Calculated properties

Task: estimate the r2SCAN+rVV10 result for ZnEt2 adsorbed on Ir(111), with a quarter layer of O in fcc hollows (2×2) (coverage 0.98 per nm², reacted: split into ZnC2H5 (on Ir) and C2H5 (on Ir), 1 Zn-C bond opened).
Answer: closest bonding distance of adsorbate Zn to surface Ir 2.58 Å and closest bonding distance of adsorbate C to surface Ir 2.13 Å

Task: estimate the PBEsol ΔSCF on r2SCAN+rVV10 geometries result for an O atom (bonded to C and Hf) of intact adsorbed Hf(OMe)4 on clean Mo(110) (areal coverage of 0.89 per square nanometer) (remark: its lab check passed, but had no case like this; the hole is probably overscreened in this small cell).
Answer: EB(O 1s) (EF = 0, calibrated to one experimental line) 531.62 eV

Task: estimate the r2SCAN+rVV10 result for a threefold-coordinated Ge atom with one dangling bond and three O neighbours, near the interface between GeO2 and Ge(001) (3.7 Å into the amorphous GeO2 from interface 2, total charge 0, reaction: Ge-H + H2O → Ge-OH + H2) (remark: one path at one site in one model; not checked against measurements).
Answer: forward energy barrier 2.17 eV

Q: What does ωB97M-V//ωB97X-D3(BJ) give for gaseous NiCl2(NMe3)⁺ (in loosely held pieces, cation of: dichloro(trimethylamine)nickel)?
A: The ground state multiplicity M is 4.